Simulation summary

crystal; symmetry; case; theory; remark; result
ordered In0.5Ga0.5P0.25Sb0.75; P3m1, trigonal; In_Sb⁰ center (site 3 of 3), 32-atom supercell, elemental reference states; r2SCAN meta-GGA; doubtful; ΔEf 1.17 eV
Sr2ZnO2I2; -; S_O center in a sheet, 1 out of 8; DFT (PBEsol); -; electron affinity 3.62 eV
ZrRhAs; F-43m, cubic; -; PBEsol+DMFT; -; "maximum long-time d-shell magnetic moment in the paramagnetic phase 0.000 μB; maximum equal-time d-shell moment 1.191 μB"
Sb6SeTe8; -; v_Sb⁰ center (next to 1 Se and 5 Te) in a sheet, 30 atoms/cell; r2SCAN meta-GGA; -; work function φ 4.78 eV
ordered MoS0.5Se0.5Te; C2/m, monoclinic; -; rev-vdW-DF2; -; enthalpy of formation -0.51 eV/atom
CsFe2S3; C2/m, monoclinic; -; DFT (PBEsol); -; "calculated maximum gap around the Fermi energy 0.381 eV; calculated occupied-unoccupied gap 0.381 eV"
V7Co; I4/mmm; (100) surface, 6.2 Å film; HSE06 hybrid DFT; doubtful: it includes the strain energy of another functional's geometry; γ_surf 2.98 J/m²
triclinic double perovskite strontium magnesium molybdate; -; Cl_O center (site 1 of 3), 1 out of 24; DFT (PBEsol); -; "lattice parameter a 5.611 angstrom; unit-cell edge length b 5.641 angstrom; c lattice constant 5.580 angstrom; average nearest-neighbor distance at the 2-coordinate dopant site 2.378 angstrom; per-atom volume change ΔV/V0 3.486 %"
Li4CuNBr2; Immm, orthorhombic; Te_Br center, 1 out of 10; DFT (PBEsol); -; substitution energy E_sub 1.63 eV
K6H4ClF; C2/m, monoclinic; -; DFT (PBEsol); -; "G_Hill 10.97 GPa; polycrystalline Young's modulus (Hill) 26.92 GPa; highest Γ-point phonon frequency of the simulation cell 749.0 cm-1; energy of mixing ΔE_mix (reference states: K3H2F and K3H2Cl, both in space group P-3m1) 13.12 meV atom⁻¹; Poisson's ratio (Hill) 0.227; isotropic aggregate VP 4.193 km/s"
PdAuBi6; R-3, rhombohedral; Bi_Au⁰ center, 32 atoms/cell; r2SCAN meta-GGA; -; density of states within about 0.4 eV of the Fermi energy 0.510 states/eV per atom
Fe3Ir (100); Pmmn, orthorhombic; 4.0 Å thick layer; MS-PBEl; -; net magnetization 2.31 μB per atom